First-principles data

Ti3S5Te [P3m1], Sb substituting for Te, 1 in 4 by r2SCAN meta-GGA (remark: doubtful: it includes the strain energy of another functional's geometry) → ΔE$_{sub}$ 0.90 eV
triclinic Nb2 Se7 Te1 W2 [P1], As$_\text{Se}$ (site 3 of 7), substituted fraction x = 1/14 by r²SCAN+D3(BJ) → ΔE$_{sub}$ 1.57 eV
Heusler NbRu$_{2}$Al, Sb$_\text{Ru}$, substituted fraction x = 1/16 by SOGGA (remark: doubtful: it includes the strain energy of another functional's geometry) → ΔE$_{sub}$ 3.79 eV
triclinic Fe1 O5 P1 Zn1 [P$\bar{1}$], Sb$_\text{P}$, substituted fraction x = 1/4 by DFT-LDA (remark: doubtful: it includes the strain energy of another functional's geometry) → ΔE$_{sub}$ 5.40 eV
monoclinic As4 Ga5 In1 N2 [Pm], Bi$_\text{As}$ (site 3 of 4), substituted fraction x = 1/8 by DFT-LDA (remark: doubtful: it includes the strain energy of another functional's geometry) → ΔE$_{sub}$ 1.33 eV
L10 NbIr, Ti$_\text{Nb}$, substituted fraction x = 1/16 by HSE06 hybrid DFT → ΔE$_{sub}$ -0.53 eV
trigonal dititanium nitride (Ti$_{2}$N) [P$\bar{3}$m1], C$_\text{N}$, substituted fraction x = 1/9 by r2SCAN meta-GGA → ΔE$_{sub}$ 2.06 eV
L12 PtCu$_{3}$, Sc$_\text{Pt}$, substituted fraction x = 1/8 by SG4 (remark: doubtful: it includes the strain energy of another functional's geometry) → ΔE$_{sub}$ -0.05 eV